Simulation summary

With WC, we obtain for neutral antisite Ta on the Sr sublattice in tetragonal Ni1 O6 Sr2 Ta1 in #87 (40-atom host supercell, chemical potentials taken from the elemental phases) (remark: doubtful: it includes the strain energy of another functional's geometry) an energy of formation of 1.2 eV.